When Sr16Co7PdMo8O48 in P-1 is calculated with r2SCAN+U, the enthalpy of formation is -2.47 eV per atom. We ran HSE06 on Zn4PSeSCl in I-4 and found that its enthalpy of formation is -0.78 eV per atom. We ran r2SCAN on LiCu5As2Se8 in P-4 and found that its enthalpy of formation is -0.29 eV per atom. When Cs2NaGdH2F4 in P-3m1 is calculated with r2SCAN, the enthalpy of formation is -2.48 eV per atom. We ran r2SCAN on KCu2H3P2O8F2 in C2/m and found that its enthalpy of formation is -1.83 eV per atom. When Ba6Mg19Al4 in F-43m is calculated with BEEF-vdW, the enthalpy of formation is -0.11 eV per atom. When Na3SbO in Cmc21 is calculated with r2SCAN+rVV10, the enthalpy of formation is -1.04 eV per atom. We ran r2SCANh on Ag7HgMnGa7O8S8 in P1 and found that its enthalpy of formation is -1.04 eV per atom. We ran PBEsol on TaNb3N5 in Cm and found that its enthalpy of formation is -1.24 eV per atom. We ran r2SCAN on NaCaSnSbO6 in R-3 and found that its enthalpy of formation is -2.13 eV per atom. When Ca2La2CuSb4S12 in P1 is calculated with r2SCAN, the enthalpy of formation is -1.17 eV per atom. When ZrOsB in P-62m is calculated with r2SCAN, the enthalpy of formation is -0.70 eV per atom. We ran HSE06 on LiNbO3-type MgSnO3 and found that its enthalpy of formation is -2.13 eV per atom. When NdYAl2O6 in P2_1/m is calculated with r2SCAN, the enthalpy of formation is -3.61 eV per atom. We ran r2SCAN+rVV10 on Pt2GaAl in P2_1 and found that its enthalpy of formation is -0.88 eV per atom. When GdGe39PSe8S31 in P1 is calculated with r2SCAN, the enthalpy of formation is -0.27 eV per atom.